DFT results

1. theta-Al2O3 in C2/m, Hf on Al's site next to a vacancy of Al, charge 0, spin 1, on the Al site with 4 O at a mean 1.77 Å and the Al site with 4 O at a mean 1.77 Å, about Cs symmetry: r2SCAN on HSE06 geometries (remark: the ground state is unsure) net spin on all the Al atoms -0.03 electrons, net spin on all the Hf atoms 0.00 electrons, net spin on all the O atoms 2.03 electrons
2. wurtzite AlN in P63mc, Zr on Al's site next to a vacancy of N, charge -1, spin 1/2, about Cs symmetry: DD-PBE0 on HSE06 geometries net spin on all the Al atoms 0.42 electrons, net spin on all the N atoms 0.23 electrons, net spin on all the Zr atoms 0.35 electrons